Computed values

Calculations on Fe2InS2 in I4/mmm with AM05 yield a formation energy of -0.40 eV atom⁻¹. With PET-OMAD-S (machine-learned potential), we obtain for InMoNbC in P$\bar{3}$m1 a formation energy of -0.29 eV atom⁻¹. Calculations on BiAlBa$_{2}$O$_{6}$ in Fm$\bar{3}$m with MS2 (remark: doubtful: it includes the strain energy of another functional's geometry) yield a formation energy of -2.43 eV atom⁻¹. With mBEEF, we obtain for PtIrSr$_{2}$Si$_{2}$ in P$\bar{4}$m2 a formation energy of -0.75 eV atom⁻¹.